MgO, O-site vacancy, charge +2, atom: Mg with 5 O at 1.95 to 2.07 Å, 2.3 Å from the defect
functional: r²SCAN ΔSCF
remark: such values missed their lab check, which had only other elements; the frozen core may make Mg's shifts 10 to 20% too large
core-level Mg 2p binding-energy shift (relative to the perfect crystal): 1.02 eV
initial-state part of the Mg 2p shift (relative to the perfect crystal): 1.05 eV
final-state (screening) part of the Mg 2p shift (relative to the perfect crystal): -0.03 eV